First-principles data

[r2SCAN+rVV10] polar o-ZrO2 with 3.12% of the cations replaced by Mg and 1.56% of the O sites left vacant as compensation, (111) film at +2% biaxial strain, one quasi-random Zr31MgO63 cell, uniform polarization reversal with oxygen crossing the cation planes, through Pbcm: average anion displacement during polarization switching, measured against the cations = 0.768 Å, Z* of an anion averaged over its travel = -2.00 e